sapphire (Al2O3), Cr_Al center, +2 charge state, S = 1/2, symmetry close to C1; DD-PBE0 on HSE06 geometries; total spin population on the Al atoms 0.01 electrons; total spin population on the Cr atoms 1.17 electrons; total spin population on the O atoms -0.19 electrons